[PBEsol on HSE06 geometries] beta-Si3N4, zinc atom occupying a silicon lattice site (ZnSi), charge 0, spin 1, about Cs symmetry, nucleus: N with 3 Si at 1.73 to 1.76 Å, 2.84 Å from the atom with the most spin, mean of 2 alike: isotropic ¹⁴N hyperfine coupling a = 1.87 MHz, axial ¹⁴N hyperfine coupling b (A∥ = a + 2b) = 2.51 MHz, quadrupole coupling eQVzz/h of ¹⁴N = -1.36 MHz, net spin on the atom (in its Voronoi cell) = 0.094 electrons